Simulation summary

Calculations on Ga replacing Mg in rhombohedral MgCN2 (space group R-3m, No. 166) (6.25% Ga) with LDA yield a total spin moment per cell of 0.924 Bohr magnetons and a highest spin magnetic moment among all atomic sites of 0.442 Bohr magnetons. With PBEsol, we obtain for a neutral F interstitial in monoclinic ordered Ga0.2Al0.8N (space group Cm, No. 8) (50-atom cell) (remark: doubtful) a total spin moment per cell of 0.205 Bohr magnetons and a highest spin magnetic moment among all atomic sites of 0.021 Bohr magnetons. With r2SCAN+rVV10, we obtain for a neutral Rb vacancy in tetragonal Rb2PtH4 (space group P4_2/mnm, No. 136) (56-atom cell) a total spin moment per cell of 1 Bohr magnetons and a highest spin magnetic moment among all atomic sites of 0.084 Bohr magnetons. Calculations on a neutral Sb vacancy in CsLi2Sb (space group Pmmn) (32-atom cell) with r2SCAN+D3(BJ)-ATM yield a total spin moment per cell of 0.988 Bohr magnetons and a highest spin magnetic moment among all atomic sites of 0.036 Bohr magnetons. With PBEsol, we obtain for Rh replacing Ga in hexagonal YGaO3 (space group P6_3cm, No. 185) (1 in 6) a total spin moment per cell of 2 Bohr magnetons and a highest spin magnetic moment among all atomic sites of 1.145 Bohr magnetons. With LDA, we obtain for a neutral Rb vacancy in tetragonal Rb2MgZnF6 (space group P4/mmm, No. 123) (30-atom cell) a total spin moment per cell of 0.918 Bohr magnetons and a highest spin magnetic moment among all atomic sites of 0.103 Bohr magnetons. With PBEsol, we obtain for a neutral Pd vacancy (site 3 of 5) in tetragonal CrPd14Ga (space group P4/mmm, No. 123) (32-atom cell) (remark: doubtful) a total spin moment per cell of 5.319 Bohr magnetons. Calculations on a neutral At-on-K antisite (site 2 of 2) in K4NaAt5 (space group R-3m) (30-atom cell) with PBEsol yield a total spin moment per cell of 2 Bohr magnetons and a highest spin magnetic moment among all atomic sites of 0.865 Bohr magnetons. With RS-DDH, we obtain for Sb substituting for Se in Ag3NO3Se (space group R3c) (1 in 4) (remark: doubtful) a total spin moment per cell of 0.250 Bohr magnetons and a highest spin magnetic moment among all atomic sites of 0.081 Bohr magnetons. Calculations on P replacing Se in trigonal WMoS3Se (space group P-3m1, No. 164) (1 in 6) with r2SCAN+D3(BJ) (remark: doubtful) yield a total spin moment per cell of 0.336 Bohr magnetons and a highest spin magnetic moment among all atomic sites of 0.061 Bohr magnetons. With SCAN, we obtain for a neutral Mg antisite on the Ga site in orthorhombic MgYGaS4 (space group Imma, No. 74) (28-atom cell) (remark: doubtful) a total spin moment per cell of 0.220 Bohr magnetons and a highest spin magnetic moment among all atomic sites of 0.033 Bohr magnetons. Calculations on H replacing O (site 4 of 8) in monoclinic SiO2 (space group C2/m, No. 12) (1 in 24) with r2SCAN+D3(BJ)-ATM yield a total spin moment per cell of 1 Bohr magnetons and a highest spin magnetic moment among all atomic sites of 0.069 Bohr magnetons.